Computed values

O interstitial in amorphous In-Ga-Zn-O (In:Ga:Zn = 2:1:1) (where at net charge 0 the defect is a peroxide dumbbell, its two O ends bound to In at 2.25/2.27/2.28 Å and 2.15/2.59 Å respectively) was studied in HISS (remark: a learned potential made the glass; not checked against measurements, and a related check on crystals missed; a single hole may be bound too weakly; one site in one model; a lower form of another sort isn't counted), where its effective two-electron correlation energy (U_eff) equals -0.10 eV.

The band of the rock of CH3 bonded to Si (mixed with the antisymmetric Si-C stretch of CH3 bonded to Si; motion of the slab's own bonds; the 3rd highest in wavenumber of 3 such; 10 modes per cell) on a-SiO$_{2}$ with OSi(CH3)3 and OH surface densities of 2.1 and 2.1 nm⁻² (cell covering 1.5 square nanometres) was studied in r2SCAN+rVV10 (remark: such values missed their lab check in r2SCAN+rVV10; one small patch, and a learned potential made the glass; less sure, as it couples to atoms that were held), where its intensity-weighted average harmonic wavenumber equals 692 cm-1 and its harmonic freq. (deuterated, H → D) equals 565 cm-1.

Pyrrole adsorbed on a-HfO$_{2}$ slab with 6.7 surface OH per nm² (surface cell area 1.19 nm², p = 10 Pa) was studied in transition-state theory on r2SCAN+rVV10 (remark: not checked against measurements; one patch of a glass that a learned potential made), where its log10 θ$_{mol}$,eq (fractional, non-reactive) at 250 °C equals -4.8.

The reaction Si2H6(g) + H* → SiH3* + SiH4(g) (exchange with a surface group; the molecule's Si atom gives one of its own H atoms to the leaving group, and takes the surface's) at a surface Si atom on Si$_{0.5}$Ge$_{0.5}$(001) 2×1, H-covered, strained to Si, −2.0% (cell cross-section 2.36 nm² parallel to the surface) was studied in rev-vdW-DF2//r2SCAN+rVV10 (remark: not checked against measurements; one random arrangement of the alloy), where its precursor-state adsorption energy before reaction (negative = bound) equals -0.35 eV, its reaction energy ΔE, separated reactants → separated products equals -0.32 eV, its E(adsorbed products) − E(separated reactants), before desorption equals -0.47 eV and its desorption energy of the gaseous product equals 0.14 eV.

Within rev-vdW-DF2, the reaction CH2C(CH2)NH* → CH2C(CH2)N* + H* on Si-terminated CoSi2(111) (remark: not checked against measurements) is found to have an energy of reaction with all species adsorbed separately of 0.06 eV.

The $\mathrm{Ru_{Be}}$ defect in wurtzite BeO [P6$_{3}$mc] was studied in r2SCAN with HSE06 band edges (remark: less sure for a partly filled d or f shell; an unsure finite-size correction; the host's gap may be too narrow), where its (+2/+1) defect level above the top of the valence band equals 2.60 eV, its (+2/+1) defect level below the bottom of the conduction band equals 6.96 eV, its (-2/-3) defect level above the top of the valence band equals 8.15 eV, its (-2/-3) defect level below the bottom of the conduction band equals 1.42 eV, its (-3/-4) defect level above the top of the valence band equals 8.84 eV and its (-3/-4) defect level below the bottom of the conduction band equals 0.73 eV.

the loss of one H atom from adsorbed AlH$_{3}$ to the Rh(111) surface, leaving AlH$_{2}$* and H* was studied in optB88-vdW//rev-vdW-DF2 (remark: this method puts whole depositions too far uphill; a bond is so stretched that an adsorbate may be little more than its pieces), where its energy of reaction with all species adsorbed separately equals -0.04 eV.

Within HSE06 on r2SCAN geometries, a Ga atom (neighbours O at 1.81, 1.81 and 1.85 Å; H at 1.65 Å; nearest metal In at 2.95 Å; 1.65 Å from the defect) at an O vacancy holding one H (charge -1; as H on metal; the missing O was bonded to 2 In and 1 Ga; nearest metals Ga at 1.9 Å, In at 2.0 Å, In at 3.1 Å, Zn at 3.1 Å and In at 3.8 Å) in a-InGaZnO$_{4}$ (low density, 4.75 g/cc) (remark: such values missed their lab check; a learned potential made the glass; it may ionize in a larger cell; metals trap two of the electrons, and in HSE06 such forms are almost never as stable as charge +1) is found to have a ⁷¹Ga QCC (C_Q) of 13.8 MHz and an EFG asymmetry parameter η of 0.21.

Within r2SCAN+rVV10//rev-vdW-DF2, cod adsorbed on Si-terminated IrSi(011) (axes b < a < c) (cod: 1,5-cyclooctadiene) (remark: the same calculation in rev-vdW-DF2 missed its lab check on binding energies) is found to have an adsorption free energy in the harmonic approximation at 200 °C and 10 Pa of -0.83 eV, an adsorption free energy in the harmonic approximation at 300 °C and 10 Pa of -0.51 eV and an adsorption free energy in the harmonic approximation at 400 °C and 10 Pa of -0.19 eV.

the reaction C2H5* → CH3CH* + H* on Si-terminated ZrSi2(021) (axes c < a < b) was studied in harmonic transition-state theory on rev-vdW-DF2 (remark: this method missed its lab check on barriers), where its lg(k$_{fwd}$/s⁻¹) at 200 °C equals 3.2, its lg(k$_{fwd}$/s⁻¹) at 300 °C equals 4.9, its lg(k$_{fwd}$/s⁻¹) at 400 °C equals 6.1 and its base-10 logarithm of the per-site reverse rate constant in s⁻¹ at 300 °C and unit coverages equals 6.9.

the gas-phase reaction Zr(NHEt)(NMe2)3 → Zr(NH2)(NMe2)3 + C2H4 was studied in transition-state theory on CCSD(T)//PBE0-D3(BJ) (remark: not checked against measurements), where its base-10 logarithm of the high-pressure limiting rate constant (in s⁻¹) at 200 °C equals -16.9, its base-10 logarithm of the high-pressure limiting rate constant (in s⁻¹) at 300 °C equals -11.6 and its base-10 logarithm of the high-pressure limiting rate constant (in s⁻¹) at 400 °C equals -7.9.

BuNH2 adsorbed on hydroxylated α-Al2O3(0001), with 15.3 bridging OH per nm² (molecular adsorption, coverage 0.73 nm⁻²) was studied in r2SCAN+rVV10, where its energy cost of deforming the surface to its adsorbed geometry equals 0.05 eV, its distortion energy of the adsorbate, E$_{dist}$,ads equals 0.05 eV, its interaction energy between the deformed adsorbate and the deformed surface equals -0.87 eV and its ΔE$_{c}$,nl on adsorption (nonlocal dispersion term) equals -0.34 eV.

Within RPBE//r2SCAN+rVV10, the reaction Ga* + 3 F* + 2 Hhfac(g) → Ga vacancy + GaF(hfac)2(g) + 2 HF(g) at a top Ga atom (originally bonded to 5 F) on GaF$_{3}$(01$\bar{1}$2) (5-fold-coordinated site) (simulation cell with a 2.01 nm² cross-section parallel to the surface) (remark: r2SCAN+rVV10 missed its lab check on which materials etch) is found to have an energy of the overall reaction per atom removed of 1.90 eV.

Within CCSD(T)//ωB97X-D3(BJ), the gas-phase dissociation BMe2(SMe) → BMe2 + SMe (remark: not checked against measurements) is found to have an energy required to break the bond at T = 0 K of 4.58 eV.

an interstitial Mo in PSG, P/Si = 0.125 (total charge +2, E$_{F}$ halfway between the band edges, sample mean over cells with the metal at each cell's lowest-energy site) was studied in HSE06 on r2SCAN geometries (remark: not checked against measurements; the glass is a bond-switching model), where its formation energy with μ_Mo set to the energy of an isolated Mo atom equals -1.75 eV.

Within r2SCAN meta-GGA, the Σ61 (954)[-111] symmetric tilt grain boundary in fcc Cu (remark: not checked against measurements; a lower structure may exist) is found to have a W$_{sep}$ of 2.77 J m⁻².